1. orthorhombic TiRhPdAg (Pmmm), in the ZrRhPdAg lattice: HSE12 calculated bandgap 0.0 eV
2. orthorhombic TiMnSn$_2$O$_8$ (Immm): DFT-PBEsol calculated bandgap 0.5 eV
3. monoclinic Na$_2$CaCd$_2$Te$_4$ (C2/m): GW (G₀W₀@r2SCAN) calculated bandgap 2.3 eV
4. tetragonal ordered Hf$_{0.25}$Zr$_{0.75}$GaSb (I4mm): rSCAN calculated bandgap 0.0 eV